We ran transition-state theory on optB88-vdW//r2SCAN+rVV10 (no better than guessing on published processes) on the initial uptake of tetrakis(dimethylamido)hafnium after the inhibitor iodoethane (100 Pa; a full layer wherever it stays) on bare W(110) versus amorphous Si3N4 with 4.3 NH2 and 4.3 NH per nm² (precursor at 10 Pa) (remark: r2SCAN+rVV10 missed its lab check on sticking probabilities; first steps on ideal surfaces, not a film's selectivity; one patch of a glass that a learned potential made; the slab has a lower form; this approach missed its lab check on selectivity; uptake on W(110) may be too high) and found that its log10 of the ratio of the uptake rate on W(110) to that on Si3N4 at 250 °C is -10.1 and its log10 of the ratio of the uptake rate on W(110) to that on Si3N4 at 350 °C is -8.5.